First-principles data

crystal, space group, case, theory, remark, computed bandgap energy [eV]
Pd7Al3, C2/m, -, r2SCAN, -, 0.00
IrPtRh4Ni2Al8, Imm2, -, BEEF-vdW, -, 0.00
SbBN2, P21/m, -, r2SCAN+D3(BJ), -, 0.00
Ca4AgSnN2, Amm2, -, SOGGA, -, 0.00
Pd5Zn3, Cmmm, under biaxial strain of +3% in the (010) plane, HSE06, -, 0.00
PdS2Br6, P-1, -, HSE06+D3, doubtful: it relaxed to a cell whose proportions differ from the given one's by over 8%, 2.53
FeAlGe, P4/nmm, -, PBEsol+DMFT, -, 0.00
TiPt3Zn2, P4/mmm, -, r2SCAN-L, -, 0.00